a free-standing (210) film of 6 cation layers cut from brookite (Pbca) TiO2 (indexed on a 9.2 × 5.4 × 5.1 Å cell, bare) was studied in one-shot HSE06 on r2SCAN+rVV10 orbitals and geometries (remark: not checked against measurements; these methods wrongly put other TiO2 phases below rutile), where its energy above the bulk P42/mnm rutile phase equals 106.7 meV per cation and its energy of the bulk counterpart above bulk rutile (P42/mnm) equals -42.7 meV per cation.